Simulation summary

## H2S adsorbed on Cl-terminated Si(111), with one Cl on each top Si atom, intact molecule, surface coverage 0.87 nm^-2
CCSD(T)-corrected RPA+rSE//r2SCAN+rVV10 results
remark: not checked against measurements
adsorption energy (negative if bound): -0.15 eV